Computed values

compound  case  method  QTAIM charge of the Al atom with the defect in the 0 charge state [e]
wurtzite gallium nitride  substitutional aluminum impurity at the gallium site  r²SCAN  2.50